Computed values

r²SCAN predicts that VTaNbIr (F-43m, No. 216) (on the lattice of TiTaNbIr) has a mean distance to the nearest neighbour of 2.758 Å and a mean distance from the V site to its 8 nearest neighbours of 2.758 Å. evGW0@r2SCAN gives AgLi2LaP2 (P-3m1, No. 164) (-3% uniaxial strain along [0001]) a computed smallest direct gap of 0.725 eV. r²SCAN predicts that Ba3MoO6 (C2/m) has a shortest distance from O to its first shell of neighbours of 1.930 Å and a longest distance from O to its first shell of neighbours of 1.932 Å. HSE predicts that YRhNi (Imma, No. 74) has a density of states within about 0.2 eV of the Fermi level of 0.707 states/eV per atom. HSE predicts that ZnGePSb (Cm, No. 8) has a computed band gap of 0.42 eV. MACE-MPA-0 (machine-learned potential) gives Hf3TaC (Pm-3m) a lowest optical phonon at the zone centre (negative if imaginary) of 26.10 cm⁻¹. r2SCAN+rVV10 predicts that HfMo2O8 (P-3m1, No. 164) (-3.6% biaxial strain in the (0001) plane) has an energy relative to the unstrained cell of 12.86 meV/atom and a mean in-plane stress, positive in tension of -4.023 GPa. GGA-PBEsol predicts that Ru2TiAl3 (Amm2, No. 38) (remark: doubtful: it relaxed to a cell whose proportions differ from the given one's by over 8%) has a volume of 14.1 Å³ per atom. r²SCAN predicts that YPdCu4 (R3m, No. 160) (on the lattice of YPdAu4) has a density of states within about 0.2 eV of the Fermi level of 0.502 states/eV per atom. r²SCAN gives In2CoSn (P6_3/mmc, No. 194) (remark: doubtful) a lowest optical phonon at the zone centre (negative if imaginary) of 46.48 cm⁻¹. WC predicts that Cu2AuZn3 (P4/mmm) has a density of states within about 0.2 eV of the Fermi level of 0.249 states/eV per atom. r²SCAN predicts that SrMg3La2 (P4/mmm, No. 123) has an energy of formation of -0.10 eV per atom. PBEsol+D3(BJ) gives NaSbSe2 (R-3m, No. 166) (-0.75% biaxial strain in the (11-20) plane) a volume of 24.3 Å³ per atom. HSE predicts that Y3Sb2Te (P-3m1) has a volume of 29.5 Å³ per atom. r2SCAN-L gives LaRh2B2N (I4/mmm) a density of states within about 0.2 eV of the Fermi level of 0.170 states/eV per atom. r2SCAN+D3(BJ)-ATM predicts that MgSiS3 (R-3) has a mean electron mass of 0.51 electron masses.